| compound | space group | system | functional | remark | result |
|---|---|---|---|---|---|
| gaseous TeOF4 | - | name: tetrafluorooxotellurium | binary-encounter-Bethe (BEB) theory on Hartree-Fock orbitals with an ωB97M-V threshold | not checked against measurements | total electron ionization cross section at 200 eV 7.38 Å²; total electron ionization cross section at 500 eV 4.90 Å²; total electron ionization cross section at 1000 eV 3.12 Å² |
| amorphous InGaZnO4 (a-InGaZnO4) | - | Zn atom (bonded to 5 O; 2.73 Å from the defect) at an O vacancy holding one H (charge +1; as H on metal; the missing O was bonded to 1 In and 2 Ga; nearest metals Ga at 1.9 Å, Ga at 2.1 Å, In at 2.3 Å, Zn at 2.8 Å and Zn at 3.1 Å) | DFT-r2SCAN | such values missed their lab check; a learned potential made the glass; includes a lasting rearrangement of the glass | ⁶⁷Zn quadrupole coupling C_Q (eQV_zz/h) 13.6 MHz; electric field gradient asymmetry parameter 0.72 |
| Ce-substituted Pca2₁ HfO2, 12.5% of cation sites | - | zero stress, one Hf28Ce4O64 special quasirandom structure (SQS) | DFT-HSE06 | not checked against measurements | tr(ε_∞)/3 4.57 |
| NiSi | Pnma | free-standing 0.84 nm thick (001) film, 12 atomic layers, both faces Si-terminated and cut 0.59 Å above the next Ni layer, with 5.9 H atoms/nm² adsorbed in an ordered layer on the top face, 300 K, current along [010] | RPBE on rescaled r2SCAN geometries | not checked against measurements | width-normalized ballistic conductance at ΔE_F = -0.2 eV 5.62 G₀/nm; width-normalized ballistic conductance at ΔE_F = -0.1 eV 6.43 G₀/nm; width-normalized ballistic conductance at ΔE_F = +0.1 eV 5.66 G₀/nm; width-normalized ballistic conductance at ΔE_F = +0.2 eV 5.34 G₀/nm |